Computed values

With DD-RSH-CAM, we obtain for an Ar_i center in rhombohedral barium metatitanate [R3m, No. 160] (remark: the carriers may be the host's own; a lower state may be missing; the guest may have taken a host atom's site; this method missed its lab check) a lowest value of q among the stable charge states of 0.00 e.

Calculations on a Mo_As center in alpha-diarsenic triselenide (4e site, 3-fold Se coordination, ⟨d⟩ = 2.43 Å) with DD-RSH-CAM (remark: a lower state may be missing) yield a lowest value of q among the stable charge states of -1 e.

With r2SCAN with HSE06 band edges, we obtain for a Ru_i center in orthorhombic tritantalum pentanitride (remark: a lower state may be missing; a further charge may be stable) a lowest value of q among the stable charge states of 0.00 e.

Calculations on a Mn_i center in molybdenite (moly disulfide) [P63/mmc, No. 194] with r2SCAN+rVV10 with HSE06 band edges (remark: a lower state may be missing; a charge may not be stable) yield a lowest value of q among the stable charge states of -2 e.